Computed values

r²SCAN+rVV10 run on tetragonal GaSnSb (I4mm) finished: total magnetic moment per atom = 0.00 μB/atom